When Rh(C2H4)2Cp adsorbed on Rh(211) precovered with 7.9 O per nm² (cell cross-section 1.78 nm^2) is calculated with rev-vdW-DF2, the sum of net atomic Bader charges over the adsorbate is 0.37 e, the work-function difference between the surface with and without the adsorbate is -0.60 eV and the top harmonic vibrational frequency of the adsorbed species is 3126 cm⁻¹.